DFT results

[DFT (PBE)] In5NAs4 [R3m]: density of states within about 0.2 eV of the Fermi level = 0.100 states/eV per atom
[DFT (PBEsol)] WReSSe3 [P3m1], at 4 GPa: net magnetic moment = 0.00 μB per atom